Simulation summary

We ran r2SCAN+rVV10 on a-As$_{20}$Sb$_{20}$Se$_{60}$ (at.%) (remark: a learned potential made the glass) and found that its constant-volume specific heat (harmonic approximation, 500 K) is 0.283 J/g·K and its constant-volume specific heat (harmonic approximation, 600 K) is 0.285 J/g·K. We ran r2SCAN+rVV10 on a-(Al$_2$O$_3$)$_{0.488}$(SiO$_2$)$_{0.374}$(Ta$_2$O$_5$)$_{0.138}$ (remark: a learned potential made the glass) and found that its constant-volume specific heat (harmonic approximation, 100 K) is 0.186 J/g·K, its constant-volume specific heat (harmonic approximation, 150 K) is 0.303 J/g·K, its constant-volume specific heat (harmonic approximation, 200 K) is 0.403 J/g·K, its constant-volume specific heat (harmonic approximation, 250 K) is 0.485 J/g·K, its constant-volume specific heat (harmonic approximation, 300 K) is 0.550 J/g·K and its constant-volume specific heat (harmonic approximation, 400 K) is 0.643 J/g·K. We ran r2SCAN+rVV10 on amorphous 50SiO2-22GeO2-22TiO2-6BaO (mol%) (remark: a learned potential made the glass) and found that its constant-volume specific heat (harmonic approximation, 100 K) is 0.241 J/g·K, its constant-volume specific heat (harmonic approximation, 150 K) is 0.361 J/g·K, its constant-volume specific heat (harmonic approximation, 200 K) is 0.458 J/g·K, its constant-volume specific heat (harmonic approximation, 250 K) is 0.537 J/g·K, its constant-volume specific heat (harmonic approximation, 300 K) is 0.601 J/g·K and its constant-volume specific heat (harmonic approximation, 400 K) is 0.695 J/g·K. We ran r2SCAN+rVV10 on a-(SnO$_2$)$_{0.72}$(WO$_3$)$_{0.18}$(SiO$_2$)$_{0.1}$ (remark: a learned potential made the glass) and found that its constant-volume specific heat (harmonic approximation, 500 K) is 0.442 J/g·K and its constant-volume specific heat (harmonic approximation, 600 K) is 0.460 J/g·K. We ran r2SCAN+rVV10 on amorphous Zn50Ga27Si17Ge6 oxide (remark: a learned potential made the glass) and found that its constant-volume specific heat (harmonic approximation, 100 K) is 0.234 J/g·K, its constant-volume specific heat (harmonic approximation, 150 K) is 0.336 J/g·K, its constant-volume specific heat (harmonic approximation, 200 K) is 0.416 J/g·K, its constant-volume specific heat (harmonic approximation, 250 K) is 0.477 J/g·K, its constant-volume specific heat (harmonic approximation, 300 K) is 0.523 J/g·K and its constant-volume specific heat (harmonic approximation, 400 K) is 0.586 J/g·K. We ran r2SCAN+rVV10 on a-(Na$_2$O)$_{0.252}$(Al$_2$O$_3$)$_{0.23}$(SiO$_2$)$_{0.296}$(MgO)$_{0.222}$ (remark: a learned potential made the glass) and found that its constant-volume specific heat (harmonic approximation, 500 K) is 1.04 J/g·K and its constant-volume specific heat (harmonic approximation, 600 K) is 1.09 J/g·K. When a-(ZrO$_2$)$_{0.782}$(Y$_2$O$_3$)$_{0.117}$(HfO$_2$)$_{0.101}$ is calculated with r2SCAN+rVV10 (remark: a learned potential made the glass), the constant-volume specific heat (harmonic approximation, 500 K) is 0.503 J/g·K and the constant-volume specific heat (harmonic approximation, 600 K) is 0.519 J/g·K. We ran r2SCAN+rVV10 on a-Ge$_{18}$Se$_{24}$S$_{58}$ (remark: a learned potential made the glass) and found that its constant-volume specific heat (harmonic approximation, 100 K) is 0.274 J/g·K, its constant-volume specific heat (harmonic approximation, 150 K) is 0.348 J/g·K, its constant-volume specific heat (harmonic approximation, 200 K) is 0.395 J/g·K, its constant-volume specific heat (harmonic approximation, 250 K) is 0.423 J/g·K, its constant-volume specific heat (harmonic approximation, 300 K) is 0.442 J/g·K and its constant-volume specific heat (harmonic approximation, 400 K) is 0.462 J/g·K. We ran r2SCAN+rVV10 on a-Hf$_{0.58}$La$_{0.23}$Si$_{0.14}$Al$_{0.05}$O$_{0.744}$N$_{0.744}$ (remark: a learned potential made the glass) and found that its constant-volume specific heat (harmonic approximation, 500 K) is 0.336 J/g·K and its constant-volume specific heat (harmonic approximation, 600 K) is 0.348 J/g·K. We ran r2SCAN+rVV10 on amorphous Si82Al18 oxynitride with 67% N (remark: a learned potential made the glass) and found that its constant-volume specific heat (harmonic approximation, 500 K) is 0.966 J/g·K and its constant-volume specific heat (harmonic approximation, 600 K) is 1.03 J/g·K. We ran r2SCAN+rVV10 on a-(SnO$_2$)$_{0.8}$(ZrO$_2$)$_{0.14}$(ZnO)$_{0.06}$ (remark: a learned potential made the glass) and found that its constant-volume specific heat (harmonic approximation, 100 K) is 0.159 J/g·K, its constant-volume specific heat (harmonic approximation, 150 K) is 0.240 J/g·K, its constant-volume specific heat (harmonic approximation, 200 K) is 0.305 J/g·K, its constant-volume specific heat (harmonic approximation, 250 K) is 0.353 J/g·K, its constant-volume specific heat (harmonic approximation, 300 K) is 0.388 J/g·K and its constant-volume specific heat (harmonic approximation, 400 K) is 0.433 J/g·K. We ran r2SCAN+rVV10 on amorphous Ge20S42Te38 (remark: a learned potential made the glass; the alloy has partly unmixed) and found that its constant-volume specific heat (harmonic approximation, 500 K) is 0.316 J/g·K and its constant-volume specific heat (harmonic approximation, 600 K) is 0.319 J/g·K. When amorphous Al51Si39K10 oxide is calculated with r2SCAN+rVV10 (remark: a learned potential made the glass), the constant-volume specific heat (harmonic approximation, 100 K) is 0.279 J/g·K, the constant-volume specific heat (harmonic approximation, 150 K) is 0.433 J/g·K, the constant-volume specific heat (harmonic approximation, 200 K) is 0.562 J/g·K, the constant-volume specific heat (harmonic approximation, 250 K) is 0.670 J/g·K, the constant-volume specific heat (harmonic approximation, 300 K) is 0.758 J/g·K and the constant-volume specific heat (harmonic approximation, 400 K) is 0.888 J/g·K. We ran r²SCAN on Fe$_{79}$Nb$_2$Cu$_1$Si$_4$B$_{14}$ amorphous alloy (remark: a learned potential made the glass) and found that its constant-volume specific heat (harmonic approximation, 100 K) is 0.235 J/g·K, its constant-volume specific heat (harmonic approximation, 150 K) is 0.331 J/g·K, its constant-volume specific heat (harmonic approximation, 200 K) is 0.387 J/g·K, its constant-volume specific heat (harmonic approximation, 250 K) is 0.422 J/g·K, its constant-volume specific heat (harmonic approximation, 300 K) is 0.444 J/g·K and its constant-volume specific heat (harmonic approximation, 400 K) is 0.469 J/g·K. When a-Si$_{40}$N$_{35}$H$_{25}$ (at.%, 2.564 g/cm3) is calculated with r2SCAN+rVV10 (remark: a learned potential made the glass), the constant-volume specific heat (harmonic approximation, 100 K) is 0.203 J/g·K, the constant-volume specific heat (harmonic approximation, 150 K) is 0.365 J/g·K, the constant-volume specific heat (harmonic approximation, 200 K) is 0.517 J/g·K, the constant-volume specific heat (harmonic approximation, 250 K) is 0.655 J/g·K, the constant-volume specific heat (harmonic approximation, 300 K) is 0.774 J/g·K and the constant-volume specific heat (harmonic approximation, 400 K) is 0.958 J/g·K. When a-(SiO$_2$)$_{0.895}$(La$_2$O$_3$)$_{0.105}$ is calculated with r2SCAN+rVV10 (remark: a learned potential made the glass), the constant-volume specific heat (harmonic approximation, 500 K) is 0.737 J/g·K and the constant-volume specific heat (harmonic approximation, 600 K) is 0.781 J/g·K.